At the transition-state theory on PBEsol with r2SCAN+rVV10's prefactor level, one adsorbed Zn atom at an A-type step (square, {100}-like step face) on Zn(0001) (remark: the same calculation in r2SCAN+rVV10 missed its lab check on barriers; the prefactor is assumed, and may be tenfold off; only a scale, as the barrier is under 3 kT) shows a rate constant k(25 °C) per path for descent of the step by hopping of 5.6e+10 s⁻¹, a rate constant k(100 °C) per path for descent of the step by hopping of 9.5e+10 s⁻¹, a rate constant k(250 °C) per path for descent of the step by hopping of 1.7e+11 s⁻¹ and a rate constant k(400 °C) per path for descent of the step by hopping of 2.4e+11 s⁻¹.